At the DFT-LDA level, the (11-20) surface plane of Au-Ag compound Au3Ag (P-6m2) (film 8.6 angstroms in thickness) shows a DOS within ~0.2 eV of E_F of 0.299 states/eV per atom. According to GGA-PBEsol, a Bi dopant on a Se site in ordered Mg0.25Hg0.25Zn0.5Se (I-42m) (substitution level 1/16) (remark: doubtful) has a net spin magnetic moment per cell of 0.331 μB and a maximum local spin moment of 0.076 μB. According to r²SCAN+SOC, Pt substituting for Cu in SrCuO2 (Cmcm) (1 in 8) has a DOS within ~0.4 eV of E_F of 0.194 states/eV per atom. At the DFT-LDA level, the (010) surface of Ba2HgPSb (P21/m) (11.7 Å film) shows an electron affinity χ of 3.36 eV. At the GGA-PBEsol level, a Pd dopant on a Pt site (next to 12 Pt) in Ru-Pt compound Ru2Pt3 (R-3m) (substitution level 1/21) shows an energy of substitution of -0.10 eV. According to optB88-vdW, a Sn dopant on a Si site in magnesium lanthanum palladium silicide MgLaPdSi2 (I-4m2) (substitution level 1/10) has a DOS within ~0.4 eV of E_F of 0.257 states/eV per atom. At the r²SCAN level, a neutral Mg vacancy (site 1 of 4) in Mg4CdZn3O8 (P1) (32-atom cell) shows a mean radial shift ⟨Δr⟩ of the defect's first neighbours (negative if inward) of 0.343 Å and a maximum host-atom displacement of 0.455 Å. According to r²SCAN, V substituting for Ti in SnTiO3 (P-1) (1 in 6) has a net spin magnetic moment per cell of 1 μB and a maximum local spin moment of 0.807 μB. According to SOGGA, the (010) surface plane of silver aluminum fluoride Ag2AlF5 (Immm) (film 14.0 angstroms in thickness) has an ionization potential (IP) of 6.77 eV. According to r²SCAN+D3(BJ)-ATM, the (010) surface plane of magnesium beryllium selenide MgBeSe2 (Cm) (film 9.6 angstroms in thickness) has a surface energy per unit area of 0.56 J/m². According to HSEsol, an isolated sheet of MoVS3Se (Cm) (2L) (remark: doubtful) has an electron work function of 6.18 eV. At the HSE level, the (101) surface of Rb2TeBr4I2 (I4/m) (6.4 Å film) shows a computed minimum direct band gap of 2.955 eV. According to GGA-PBEsol, ordered Ca2Zn0.5Cd0.5Si (P4/mmm) has an average volume per atom of 23.4 A^3/atom. According to PBEsol+DMFT, the Nb-Fe compound Nb2Fe (I4/mmm) has a computed bandgap of 0.00 eV. At the WC level, a neutral vacant Nb site in titanium niobium silicide TiNbSi4 (C2/m) (supercell of 36 atoms) shows a DOS within ~0.4 eV of E_F of 0.333 states/eV per atom. According to HSE, a Te dopant on a Cu site in Cu3AsS4 (P-43m) (substitution level 1/12) has a DOS within ~0.4 eV of E_F of 0.129 states/eV per atom. According to HSE, the (0001) surface of Nb4W3 (R-3m) (6.5 Å film) has a DOS within ~0.2 eV of E_F of 1.122 states/eV per atom. According to r²SCAN+rVV10+SOC, the (11-20) surface plane of rubidium potassium iodide RbK2I3 (P-3m1) (film 12.6 angstroms in thickness) (remark: doubtful: it includes the strain energy of another functional's geometry) has a surface energy per unit area of 0.25 J/m². At the GGA-PBEsol level, ordered Rb0.5K2.5As (P3m1) shows an average volume per atom of 37.3 A^3/atom. At the r²SCAN level, the (11-20) surface plane of Ru-Co compound Ru2Co (P-6m2) (film 7.9 angstroms in thickness) shows a magnetic moment of 0.97 μB/atom. At the GGA-PBEsol level, Na4Ca2Ge2ICl11 (P1) (middle pair) shows an E(pair) − E(isolated defects) of -0.023 eV. According to r²SCAN, the W-Ru-Co compound W2Ru5Co (Amm2) has a DOS within ~0.4 eV of E_F of 0.881 states/eV per atom. According to GGA-PBEsol, Pt substituting for In in wolframite InTaO4 (P2/c) (25% Pt) has a net spin magnetic moment per cell of 1 μB and a maximum local spin moment of 0.500 μB. At the HSE level, the Sr-Ag-Au-Bi compound Sr4AgAu3Bi4 (P-43m) shows a polycrystalline shear modulus in the Voigt-Reuss-Hill approximation of 18.56 GPa, an E_VRH of 49.08 GPa, a highest Γ-point phonon frequency of the simulation cell of 133.8 cm^-1, an alloy formation enthalpy from the F-43m parent compounds SrAuBi and SrAgBi of 1.989 meV per atom, a ν_VRH of 0.322 and a longitudinal sound speed in the polycrystalline material of 2.870 km s⁻¹.